Simulation summary

At the GGA-PBEsol level, a neutral Hf interstitial in CaHf3N4 (P63/mmc) (48-atom cell) shows a D(E) averaged from about 0.4 eV below to about 0.4 eV above EF of 0.248 states/eV per atom. According to r²SCAN+D3(BJ), a neutral vacancy on the Se sublattice (VSe) (site 3 of 9) in ordered PtSe1.8Te0.2 (P3m1, no. 156) (45-site supercell) has a D(E) averaged from about 0.4 eV below to about 0.4 eV above EF of 0.240 states/eV per atom. According to HSE, a neutral S-on-Ti antisite (STi) in Cu3TiS4 (I-42m, no. 121) (32-site supercell) has a D(E) averaged from about 0.4 eV below to about 0.4 eV above EF of 0.454 states/eV per atom. At the r²SCAN level, Sn substituting for V in VWTaC3 (P3m1) (1 in 4) shows a D(E) averaged from about 0.4 eV below to about 0.4 eV above EF of 0.436 states/eV per atom. At the r²SCAN+rVV10 level, NbHfSeSTe2 (P1, no. 1) (remark: doubtful: the average over energy may be far from the value at the Fermi level itself, and can even change the other way) shows a D(E) averaged from about 0.4 eV below to about 0.4 eV above EF of 0.467 states/eV per atom. According to r²SCAN+rVV10, a neutral Fe-on-Nb antisite in NbFeNiGa (I-4m2) (32-atom cell) (remark: doubtful: the cells may be in different spin or electronic states, so their differences needn't come from the stated change) has a D(E) averaged from about 0.4 eV below to about 0.4 eV above EF of 0.730 states/eV per atom and a total spin moment ms of the cell of 17.88 Bohr magnetons. At the MS-B86bl level, N substituting for O (NO) (6-fold site) in IrMgNa2O4 (P2/m, no. 10) (N doping level: 12.5%) (remark: doubtful) shows a D(E) averaged from about 0.4 eV below to about 0.4 eV above EF of 0.246 states/eV per atom, a near-EF spin polarization of 62.41 %, a total spin moment ms of the cell of 1.002 Bohr magnetons and a maximum local spin moment of 0.727 Bohr magnetons. At the r²SCAN+SOC level, Hg substituting for Au (HgAu) (10-fold site) in Au6Pd (P4/mmm, no. 123) (substitution level 1/24) shows a D(E) averaged from about 0.4 eV below to about 0.4 eV above EF of 0.292 states/eV per atom.